silicon (Fd3̄m), under a constant hydrostatic pressure of 4 GPa, in shear on (111) along [11-2], other stresses relaxed, stress and strain counted from the hydrostatic state by r2SCAN meta-GGA -> distance between the Si-Si neighbours that the load stretches most (at 17.5% shear strain) 2.356 Å, distance between the Si-Si neighbours that the load stretches most (at 21% shear strain) 2.360 Å, distance between the Si-Si neighbours that the load stretches most (at 24.5% shear strain) 2.364 Å, distance between the Si-Si neighbours that the load stretches most (at 28% shear strain) 2.368 Å, distance between the Si-Si neighbours that the load stretches most (at 31.5% shear strain) 2.372 Å, distance between the Si-Si neighbours that the load stretches most (at 35% shear strain) 2.378 Å
AlHCl₂ on Al-terminated θ-CuAl₂(001) by rev-vdW-DF2 -> shortest bond from adsorbate Al to surface Al 2.58 Å, shortest bond from adsorbate Cl to surface Al 2.47 Å, shortest bond from adsorbate H to surface Al 1.75 Å, longest Al-Cl bond length within the adsorbate 2.26 Å, Al-H bond length within the adsorbate 1.74 Å
one K atom on free-standing monolayer GaSe with one Se vacancy in the upper face by RPBE on r2SCAN+rVV10 geometries (remark: the same calculation in r2SCAN+rVV10 missed its lab check) -> binding energy (at its deepest site, against the free atom, positive if bound) 1.66 eV, energy relative to an adatom on the pristine sheet (at its deepest site) -0.86 eV
the reaction Mo(CO)2(NO)* → Mo(CO)(NO)* + CO* on Mo(321) by optB88-vdW//rev-vdW-DF2 (remark: the same calculation in rev-vdW-DF2 missed its lab check; the saddle has no imaginary mode on a rigid slab) -> activation barrier from the adsorbed reactant 0.54 eV
HfCl₄ on an a-InGaZnO₄ surface with an OH density of 6.9 nm⁻², coverage 0.86 per nm², intact by RPA+rSE@PBEsol//r2SCAN+rVV10 (remark: not checked against measurements; one small patch, and a learned potential made the glass; the surface is metastable, as it has a lower form; a bond of the surface opens) -> adsorption energy (negative if bound) -2.96 eV
polar orthorhombic Pca2₁ Hf₀.₅Zr₀.₅O₂ with Gd on an Hf site paired with a vacant O site at the 180° domain wall on (010), with the tetragonal pattern reversed and the polar layers in register, which is locally Pbca, cations ordered in planes that alternate along c, charge +1, defect at (0, 0, 0) and (0.25, -0.25, 0.25) of the non-polar parent's cell, 3-fold O site, one defect per 53 Å² of wall by r2SCAN+rVV10 (remark: not checked against measurements; uncorrected for its images' field, which can attract the wall) -> binding energy to the wall (positive if they attract) 0.047 eV, size of its energy difference between the two domains 0.000 eV
hydroxylated bixbyite In2O3(111), with 3.4 bridging OH per nm², C atom (in CH3O3S; bonded to 3 H and S) of the adsorbed product of the step OH* + MeSO3H → O3SMe* + H2O, coverage 0.56 per nm² by r2SCAN on r2SCAN+rVV10 geometries (remark: the product may have lower forms) -> Bader charge of C (ground state) -0.14 e, Bader charge of C (with the core hole, counting its charge) -1.16 e, adsorbate's gain of Bader electrons with the core hole (which overstates the charge transfer) 0.15
α-cristobalite SiO₂(101) surface with 4.9 single silanol groups per nm², O atom (in C4H10AlO4; bonded to 2 O) of the adsorbed product of the step O-AlMe(OiPr)* + O3 → O-AlMe(OCMe2-OOOH)* (earlier: AlMe2(OiPr) monomer binds at O-H and loses Me as CH4), coverage 0.61 per nm² by PBEsol ΔSCF on r2SCAN+rVV10 geometries (remark: not checked against measurements; the product may have lower forms; less sure, as electrons probably drifted into a level that the hole pulls down) -> core-level O 1s binding-energy shift (relative to O bonded to 2 O in gaseous O3) -6.93 eV